With GGA-PBEsol, we obtain for Ti(0001) under 1.5% of biaxial tension an εd − EF of surface-layer Ti of 1.02 eV. With r2SCAN+rVV10, we obtain for W(110) with Ti in a quarter of its top layer (remark: the added element's arrangement is assumed) an εd − EF of surface-layer Ti of 1.31 eV and an εd − EF of surface-layer W of 0.13 eV.